Computed values

r2SCAN+rVV10 run on clean (101) face of TiO2 in the anatase structure, surface Ti atom (bonded to 5 O, and to Cl of the adsorbate; 0.6 Å below the adsorbate-free surface's top heavy atom) beside the adsorbed product of the step MoO2Cl2 → MoO2Cl* + Cl*, at a coverage of 0.86/nm² (remark: the product may have lower forms) finished: smallest bonded Ti–O distance = 1.88 Å, largest bonded Ti–O distance = 2.24 Å, interatomic distance of the Ti-Cl bond (substrate to adsorbate) = 2.25 Å
r2SCAN+rVV10 run on NiAl(110) (clean surface), Ti atom (bonded to 4 O, and to Ni of the surface) of intact adsorbed Ti(OMe)4, at a coverage of 1.08/nm² finished: smallest bonded Ti–O distance = 1.81 Å, largest bonded Ti–O distance = 2.06 Å, length of the Ti-Ni bond to the substrate = 2.29 Å, vertical position with respect to the top non-H surface atom prior to adsorption = 2.0 Å
r2SCAN+rVV10 run on gaseous tetraethoxotitanium (Ti(OEt)4), Ti atom (bonded to 4 O), free molecule finished: smallest bonded Ti–O distance = 1.80 Å, largest bonded Ti–O distance = 1.81 Å
r2SCAN+rVV10 run on O-terminated TiN(111) (1 ML of O on the sites of the next N layer, with H on one third of the O atoms), surface Ti atom (bonded to 3 O, and to 2 Cl of the adsorbate; 1.0 Å above the adsorbate-free surface's top heavy atom) beside reacted Cl2 (split into 2 × Cl (on Ti)), at a coverage of 1.08/nm² (remark: an idealized termination; other products may be lower) finished: smallest bonded Ti–O distance = 1.82 Å, largest bonded Ti–O distance = 2.23 Å, minimum Ti–Cl bond distance to the adsorbed species = 2.30 Å, Ti-Cl bond length to adsorbate (max) = 2.31 Å
r2SCAN+rVV10 run on gaseous trimethoxo(pentamethylcyclopentadienyl)titanium (Ti(C5Me5)(OMe)3), Ti atom (bonded to 3 O and 5 C), free molecule finished: smallest bonded Ti–O distance = 1.81 Å, largest bonded Ti–O distance = 1.85 Å, smallest bonded Ti–C distance = 2.36 Å, largest bonded Ti–C distance = 2.41 Å
r2SCAN+rVV10 run on RuAl(110) (clean surface), Ti atom (bonded to 4 O, and to Ru of the surface) of intact adsorbed Ti(OMe)4, at a coverage of 1.00/nm² finished: smallest bonded Ti–O distance = 1.81 Å, largest bonded Ti–O distance = 2.07 Å, length of the Ti-Ru bond to the substrate = 2.37 Å, vertical position with respect to the top non-H surface atom prior to adsorption = 2.0 Å
r2SCAN+rVV10 run on gaseous tetrakis(tert-butoxo)titanium (Ti(OtBu)4), Ti atom (bonded to 4 O), free molecule finished: smallest bonded Ti–O distance = 1.80 Å, largest bonded Ti–O distance = 1.81 Å